* a-Si3N4 with 4.3 NH2/nm² and 4.3 NH/nm², Mo atom (bonded to 4 N, and to N of the surface) of intact adsorbed Mo(NMe2)4, coverage 0.86 per nm²: HSE06 ΔSCF on r2SCAN+rVV10 geometries (remark: not checked against measurements; one small patch, and a learned potential made the glass; the surface is metastable, as it has a lower form; partly dissociated, with a bond stretched by over 18%; a bond of the surface opens; less sure for a transition metal in a compound) core-level Mo 3d5/2 binding-energy shift (relative to Mo bonded to 4 N in gaseous Mo(NMe2)4) 0.07 eV
* (101) face of alpha-cristobalite SiO2 carrying 4.9 hydroxyls per square nanometre as single silanols, Mo atom (in CHCl3MoO2; bonded to 2 O and 3 Cl, and to O of the surface) of the adsorbed product of the step O-MoCl4* + HCOOH → O-MoCl3(O2CH)* + HCl (earlier: MoCl5 binds at O-H and loses Cl as HCl), coverage 0.61 per nm²: HSE06 ΔSCF on r2SCAN+rVV10 geometries (remark: not checked against measurements; the product may have lower forms; less sure, as electrons probably drifted into a level that the hole pulls down; about the mean of a spin-split line; functionals disagree widely; less sure for a transition metal in a compound) core-level Mo 3d5/2 binding-energy shift (relative to Mo bonded to 6 C in gaseous hexacarbonylmolybdenum) 4.67 eV